Compound  Symmetry  Case  Method  Remark  Result
Ti$_3$Nb$_2$CN$_4$  I4mm, no. 107  V$_{Ti}$[0] (site 3 of 3), pure-element reservoirs, 50-atom supercell  HSE  doubtful: it includes the strain energy of another functional's geometry  defect formation enthalpy ΔH$_f$ 2.53 eV
Li$_4$SnO$_4$  Cmcm, no. 63  -  r²SCAN+D3(BJ)  -  electron effective mass m* 0.53 m0
Ta$_2$W$_2$Mo(0001) surface  R-3m, no. 166  13.7 Å thick  DFT-LDA  -  vacuum work function 3.59 eV
PdTl$_2$F$_6$  P-3m1, no. 164  -  DFT-LDA  -  elastic stiffness c13 32.93 GPa; elastic stiffness c33 54.86 GPa; elastic stiffness c44 18.85 GPa; Poisson's ratio (Hill) 0.327; longitudinal acoustic velocity (polycrystalline average) 2.929 km s⁻¹; S-wave velocity of the polycrystalline material 1.486 km s⁻¹
ordered Ta$_{0.5}$Nb$_{0.5}$As$_{0.5}$P$_{0.5}$(010) surface  Cm, no. 8  6.7 Å thick  r²SCAN  -  specific surface energy 2.51 J/m²
RuPt(110) surface  P4/mmm, no. 123  5.7 Å thick  GGA-PBEsol  -  average DOS within approximately ±0.2 eV of the Fermi level 1.367 states/eV per atom
VW2CN2  P3m1  -  rSCAN  -  average DOS within approximately ±0.4 eV of the Fermi level 0.330 states/eV per atom
TiPtSe4  -  sheet  r²SCAN  -  lattice constant a 3.622 Å; length of lattice vector b 6.026 Å; thickness excluding van der Waals radii 3.308 Å
Cr$_6$FeCoB$_4$  Amm2, no. 38  -  r²SCAN  -  average DOS within approximately ±0.4 eV of the Fermi level 0.681 states/eV per atom
YAsTe  Pnma  -  r²SCAN  -  theoretical electronic band gap 0.00 eV
Sc$_5$Co$_2$Au  Fmmm, no. 69  Ni$_{Au}$, 1 out of 4  r²SCAN  -  energy of substitution 1.26 eV
Ru$_2$Pt$_2$NiAl$_5$(110) surface  P4/mmm, no. 123  4.3 Å thick  optPBE-vdW  -  vacuum work function 4.99 eV
defect chalcopyrite HgAl$_2$S$_4$  -  V$_{Al}$[0] (site 1 of 2), pure-element reservoirs, 35-atom supercell  GAM  doubtful: it includes the strain energy of another functional's geometry  defect formation enthalpy ΔH$_f$ 5.57 eV
Zr$_2$Sn(10-10) surface  P6$_3$/mmc, no. 194  8.7 Å thick  HISS  -  theoretical electronic band gap 0.00 eV
SnGe$_5$SSe$_5$  Pm, no. 6  -  r²SCAN0  -  theoretical width of the largest electronic gap close to E$_F$ 1.079 eV; theoretical energy gap between occupied and unoccupied states 1.079 eV
In$_3$Se$_2$S$_2$  C2/m, no. 12  -  PET-OMat-S (machine-learned potential)  -  G$_{VRH}$ 23.62 GPa; Young's modulus E in the Hill approximation 58.66 GPa; Poisson's ratio (Hill) 0.242; longitudinal acoustic velocity (polycrystalline average) 3.585 km s⁻¹; S-wave velocity of the polycrystalline material 2.092 km s⁻¹; elastic Debye temperature θ$_D$ 236.6 K
ZrGe$_2$  P6$_2$22, no. 180  -  WC  doubtful: it includes the strain energy of another functional's geometry  E$_f$ -0.61 eV per atom
Ti$_3$Pd$_5$  P4/mmm, no. 123  Pb$_{Ti}$ (next to 10 Pd and 4 Ti), 1 out of 12  BEEF-vdW  doubtful: it includes the strain energy of another functional's geometry  energy of substitution 1.50 eV
NaAlI$_4$  I-4, no. 82  -  PET-OMAD-S (machine-learned potential)  doubtful: it relaxed to a cell whose proportions differ from the given one's by over 8%  bulk modulus B 4 GPa
Sc$_3$RuCo$_2$Ga$_3$  P31m, no. 157  Ga$_{Co}$[0], simulation box of 27 atoms  r²SCAN+rVV10  -  average DOS within approximately ±0.4 eV of the Fermi level 0.679 states/eV per atom; spin polarization around the Fermi energy -16.19 %; total magnetic moment per cell 2.861 Bohr magnetons; maximum local spin moment 1.231 Bohr magnetons
Ba$_6$IrPtAu$_2$  R3, no. 146  -  SG4  -  average DOS within approximately ±0.4 eV of the Fermi level 0.654 states/eV per atom
Th$_2$Al$_2$C$_3$  Pnnm, no. 58  Zr$_{Th}$, 1 out of 8  GGA-PBEsol  -  average DOS within approximately ±0.4 eV of the Fermi level 0.173 states/eV per atom
Lu$_5$Sc$_3$C$_6$  P1, no. 1  -  r²SCAN  -  E$_f$ -0.61 eV per atom
Ta$_5$Pt  Cmmm, no. 65  -  MACE-MPA-0 (machine-learned potential)  -  volume per atom 17.8 Å^3/atom